First-principles data

Formula & Case & Method & Remark & Work function Φ of the uncoated substrate [eV] \\
\hline
pristine (110) facet of Mo & ordered monolayer of the carboxylic acid C13H26O2 (R-COOH → RCOO* + ½ H2, R = dodecyl), 3.58 molecules per square nanometre, with 1 in the computational cell & r²SCAN+rVV10 on rev-vdW-DF2 geometries & not checked against measurements & 4.76 \\
pristine (110) facet of W & ordered monolayer of the phosphonic acid C8H19O3P (R-PO(OH)2 → RPO3* + H2, R = octyl), 4.72 molecules per square nanometre, with 1 in the computational cell & optB88-vdW on rev-vdW-DF2 geometries & not checked against measurements; noisy by about 0.05 eV & 5.07 \\
pristine (111) facet of Cu & ordered monolayer of the thiol C2H6S (R-SH → RS* + ½ H2, R = ethyl), 5.21 molecules per square nanometre, with 2 in the computational cell & r²SCAN+rVV10 on rev-vdW-DF2 geometries & not checked against measurements & 4.95 \\
pristine TiN(100) & ordered monolayer of the thiol C11H24OS (R-SH → RS* + ½ H2, R = 11-hydroxyundecyl), 3.2 molecules per square nanometre, with 2 in the computational cell & optB88-vdW on rev-vdW-DF2 geometries & not checked against measurements; noisy by about 0.05 eV & 3.19 \\
pristine (111) facet of Ag & ordered monolayer of the thiol C4H10S (R-SH → RS* + ½ H2, R = butyl), 5.56 molecules per square nanometre, with 2 in the computational cell & optB88-vdW on rev-vdW-DF2 geometries & not checked against measurements; noisy by about 0.05 eV & 4.79 \\
pristine (0001) facet of Ru & ordered monolayer of the thiol C12H26S (R-SH → RS* + ½ H2, R = dodecyl), 3.97 molecules per square nanometre, with 1 in the computational cell & optB88-vdW on rev-vdW-DF2 geometries & not checked against measurements; noisy by about 0.05 eV & 5.32 \\
bare Ta(110) & ordered monolayer of the carboxylic acid C9H18O2 (R-COOH → RCOO* + ½ H2, R = octyl), 3.72 molecules per nm², 2 per cell & BEEF-vdW on rev-vdW-DF2 geometries & not checked against measurements & 5.01 \\
pristine (0001) facet of Co & ordered monolayer of the thiol C12H23F3S (R-SH → RS* + ½ H2, R = 12,12,12-trifluorododecyl), 4.76 molecules per square nanometre, with 1 in the computational cell & optB88-vdW on rev-vdW-DF2 geometries & not checked against measurements; noisy by about 0.05 eV & 5.24 \\
pristine (111) facet of Ir & ordered monolayer of the phosphonic acid C12H27O3P (R-PO(OH)2 → RPO3H* + ½ H2, R = dodecyl), 5.24 molecules per square nanometre, with 1 in the computational cell & r²SCAN+rVV10 on rev-vdW-DF2 geometries & not checked against measurements & 5.64 \\
pristine (111) facet of Au & ordered monolayer of the phosphonic acid C8H19O3P (R-PO(OH)2 → RPO3* + H2, R = octyl), 3.43 molecules per square nanometre, with 1 in the computational cell & optB88-vdW on rev-vdW-DF2 geometries & not checked against measurements; noisy by about 0.05 eV; without the herringbone reconstruction & 5.49 \\